Calculated properties

formula  case  functional  remark  binding energy E_b of the silicon 2p3/2 level with respect to the vacuum level of the surface without adsorbates (calibrated to one measured line) [eV]  Si 2p3/2 core-level shift with respect to the substrate line [eV]
bare Si(100), with buckled dimers (p(2×2))  surface Si atom (bonded to 3 Si, and to C of the adsorbate; 0.5 Å below the adsorbate-free surface's top heavy atom) beside intact adsorbed Cr(CO)6, coverage 0.85 per nm²  HSE06 ΔSCF on r2SCAN+rVV10 geometries  its lab check passed, but had no case like this  104.39  0.09